Compound, Symmetry, System, Method, Remark, Result
gaseous SeCl4, -, name: selenium tetrachloride, ωB97M-V//ωB97X-D3(BJ), -, chlorine 3p content of the orbital vacated by vertical electron removal 84 %; selenium 4s content of the orbital vacated by vertical electron removal 8 %; selenium 4p content of the orbital vacated by vertical electron removal 7 %; r.m.s. radius of the orbital that loses an electron on vertical ionisation 2.4 angstrom
a-InGaO (In:Ga = 1:5), -, "O atom (bonded to 1 In and 2 Ga at 1.85 to 2.11 Å) (the lower in coupling of 2 such), quenched structure 2, no defects", LAK on r2SCAN geometries, such values missed their lab check; a learned potential made the glass, C_Q(¹⁷O) 4.67 MHz
gas-phase reaction GeMe3(NHEt) → GeMe3 + NHEt, -, -, ωB97M(2)//PBE0-D3(BJ), not checked against measurements, BDE at 298 K 350.0 kJ/mol
tetragonal (P42/nmc) HfO2 doped with Mo on 6.25% of the cation sites and charge-compensating vacancies on 3.12% of the cation sites, -, "zero external stress, random alloy modelled by one Hf29Mo2O64 SQS", r2SCAN+rVV10, "not checked against measurements; the tetragonal cell is distorted, and is tetragonal only on average", shortest axis of the pseudocubic unit cell 5.044 angstrom; intermediate axis length of the pseudocubic unit cell 5.067 angstrom; pseudocubic long-axis length 5.198 angstrom
"amorphous mixed oxide of indium, gallium and zinc in the atomic proportions 2:1:1", -, "Zn atom (bonded to 4 O; 3.83 Å from the defect) at an O vacancy (charge 0; the missing O was bonded to 2 In and 1 Ga; nearest metals Ga at 1.6 Å, In at 1.7 Å, In at 2.2 Å, Zn at 3.8 Å and In at 3.9 Å)", r2SCAN, such values missed their lab check; a learned potential made the glass, ⁶⁷Zn NMR quadrupolar coupling parameter C_Q -16.6 MHz; η (EFG) 0.33
"fluorinated wurtzite ZnO(10-10), with 11.9 F per nm²", -, "surface Zn atom (bonded to 3 O and F, and to O of the adsorbate; 2.5 Å below the adsorbate-free surface's top heavy atom) beside reacted HCOOH (split into CHO2 (on Zn) and H (on O)), 0.75 nm⁻² coverage", r2SCAN+rVV10, "the surface is metastable, as it has a lower form; other products may be lower", shortest Zn-O bond distance 1.99 angstrom; longest Zn–O bond length 2.02 angstrom; length of the Zn–F bond 2.14 angstrom; Zn–O bond length to the adsorbate 2.13 angstrom
Zn(C2H5)F* → Zn(C2H5)* + F* on Mo(110), -, -, harmonic transition-state theory on RPBE//rev-vdW-DF2, "no saddle, as the path falls straight to the products", "log₁₀(k_−1/s⁻¹), reverse step, per site with θ = 1 for each reacting adsorbate, T = 300 °C 4.2; log10 of the reaction probability per gas-surface collision at 300 °C -0.1"
Al(CH3)Cl2* → Al(CH3)Cl* + Cl* on Ni(111), -, -, harmonic transition-state theory on rev-vdW-DF2, this method missed its lab check on barriers, "log₁₀(k_−1/s⁻¹), reverse step, per site with θ = 1 for each reacting adsorbate, T = 300 °C 10.9; log10 of the reaction probability per gas-surface collision at 300 °C 0.0"
tetragonal Al3 Ru2, I4/mmm, "Cl_{i} diffusion, fast-diffusion direction, parallel to the (001) plane", RPBE + harmonic transition-state theory on rescaled r2SCAN geometries and vibrations, "not checked against measurements; most of the impurity would be trapped at vacancies, so a measured diffusivity would be lower; reaching this path from the most stable site may cost more", base-10 logarithm of the diffusivity D (m²/s) at 100 °C -25.9; base-10 logarithm of the diffusivity D (m²/s) at 400 °C -17.2; base-10 logarithm of the diffusivity D (m²/s) at 800 °C -13.1; diffusion activation energy Q (from the slope of the Arrhenius plot at 400 °C) 1.45 eV; log₁₀ of the diffusivity prefactor in m²/s at 400 °C -6.3
interstitial C at the coincidence interface of Si-terminated CoSi2(111) with N-terminated wurtzite AlN(000-1), -, "one solute per 1.10 nm² of interface, lattice-matched at 9:13 surface cells with a 13.9° twist, mismatch strain of 0.7% and 0.7% taken up by AlN", PBEsol, "the same calculation in r2SCAN missed its lab check; an idealized interface, with no sites tried inside the AlN; the conductor would break within itself first", "solute-induced change in the work of separation per solute atom in the Rice-Wang model, solute on the CoSi2 side after fracture (negative = embrittling) 0.74 eV"
"NH2/NH3-terminated AlN(0001) (3:1 ratio, all topmost Al sites occupied)", -, "etch step *Al + *NH2 + HCl(g) → *Al-Cl + NH3(g) (HCl turning NH2 into NH3), cell area 1.00 nm²", RPBE//r2SCAN+rVV10, not checked against measurements; a better way to the gas may need less; other bonds change too; the polar slab has an unscreened field, E_des of the gaseous product 1.02 eV
layered hexagonal (held flat) Al0.67Sc0.33N with compensating vacancies on 4.17% of the cation sites and compensating vacancies on 4.17% of the N sites, -, "zero external stress, random alloy modelled by one Al30Sc16N46 SQS", HSE06 on r2SCAN+rVV10 geometries, not checked against measurements, E − E_wz 47.2 meV per formula unit
tetragonal dititanium nitride (Ti2N), P4_2/mnm, Pt_{i} diffusion, r2SCAN, not checked against measurements, "diffusion barrier along [001] 0.57 eV; migration barrier in all three dimensions 2.08 eV; formation energy of the highest transition state for Pt migration, referenced to bulk Pt 4.17 eV"
interstitial O2 molecule in amorphous In-Ga-Zn oxide (In:Ga:Zn = 2:1:2), -, "at a site beside a void where it rests at charge 0 as a triplet O2 molecule, with O bonded to Zn at 2.35 Å, and O bonded to In at 2.56 Å", HSE06 (relaxed in HSE06), "a learned potential made the glass; not checked against measurements, and a related check on crystals missed; one site in one model", correlation energy U 0.17 eV
oxygen interstitial (O_i) in a-In-Ga-Zn-O with In:Ga:Zn = 3:1:2, -, "at a site where it rests at charge 0 as a peroxide ion, with O bonded to In at 2.12 Å, In at 2.20 Å, and O bonded to Zn at 2.03 Å, In at 2.19 Å, In at 2.27 Å, Fermi level at the conduction band minimum, against ½O2", HSE06, "a learned potential made the glass; not checked against measurements, and a related check on crystals missed; a single hole may be bound too weakly; one site in one model", "E_form, charge state -1 0.41 eV"
OH-terminated amorphous Al2O3 (7.2 OH nm⁻²), -, "inhibitor layer of phenol (bound by phenol + OH* → C6H5O* + H2O), surface cell area 1.11 nm²", HSE06-D3(BJ)//r2SCAN+rVV10, r2SCAN+rVV10 missed its lab check on layers' densities and losses; one patch of a glass that a learned potential made; the slab has a lower form, "saturation packing density, limited by available sites or by a loss of over 0.7 eV in energy gain relative to the first molecule 3.6 molecules per nm²"
the reaction CH2OH* → CH2* + OH* on Sc/Si-terminated ScSi(010) (axes c < a < b), -, -, harmonic transition-state theory on RPBE//rev-vdW-DF2, the program warned about an electronic state, "log₁₀(k_−1/s⁻¹), reverse step, per site with θ = 1 for each reacting adsorbate, T = 300 °C -2.1"
GaMe3 adsorbed on amorphous HfO2 with 6.7 OH per nm², -, "undissociated, 0.84 molecules/nm²", ωB97M-V//r2SCAN+rVV10, "not checked against measurements; one small patch, and a learned potential made the glass", "adsorption energy, defined as E(adsorbate/surface) − E(surface) − E(free adsorbate) -1.12 eV"
"non-polar orthorhombic (Pbcn) HfO2 with Zr on 75% of the cation sites, with the dopants filling adjacent cation planes in turn, normal to the polar phase's c axis", -, unstrained Zr24Hf8O64 supercell, r2SCAN, -, shortest axis of the pseudocubic unit cell 4.968 angstrom; intermediate axis length of the pseudocubic unit cell 5.230 angstrom; pseudocubic long-axis length 5.727 angstrom
Si-O bond-breaking step in wet etching of SiO2 (modeled by the Si(OSiH3)3-OSiH3 cluster) by liquid water, -, "associative pathway in pure water, 3 extra explicit H2O", r2SCAN-D4/SMD//B3LYP-D4, this method missed its lab check, activation free energy at 25 °C (largest rise from the reactants or any earlier minimum) 79.2 kJ/mol; log10(k_Eyring/s⁻¹) per bond at 25 °C in pure water -1.1
orthorhombic iridium hexafluoride, -, -, RPBE//rev-vdW-DF2, not checked against measurements; open d shells are described poorly without a U, G_f at 200 °C vs. solid Ir and F2 gas at 1 bar (harmonic) -1.101 eV atom⁻¹; G_f at 300 °C vs. solid Ir and F2 gas at 1 bar (harmonic) -1.038 eV atom⁻¹; G_f at 400 °C vs. solid Ir and F2 gas at 1 bar (harmonic) -0.976 eV atom⁻¹
bare Pt(111), -, "one impact of a neutral 6.8 eV Xe atom, incident at 45° from the normal, on a line that passes 1.72 Å from Pt at the top and 1.99 Å from Pt at the top, slab at 0 K, depths below the host's highest atom, negative above it", r2SCAN molecular dynamics, "one trajectory, not a mean", E_k(slab) after 1.3 fs 0.00 eV; E_k(slab) after 24 fs 0.00 eV; E_k(slab) after 44.4 fs 0.00 eV; E_k(slab) after 64.9 fs 0.00 eV; E_k(slab) after 85.7 fs 0.01 eV; E_k(slab) after 108.5 fs 0.36 eV
C2H4 on 1 ML H-capped Si(110) (one H atop each top Si), -, "coverage 0.80 per nm², reacted: C2H5 (with H from the surface, on Si)", RPBE-D3//r2SCAN+rVV10, not checked against measurements; other products may be lower, "reactive chemisorption energy, gas-phase reference (negative = exothermic) -1.39 eV"
gas-phase bond fission of WCl5(OH) yielding WCl4(OH) + Cl, -, -, B2GP-PLYP-D3(BJ)//ωB97X-D3(BJ), not checked against measurements, 0 K bond dissociation energy 2.29 eV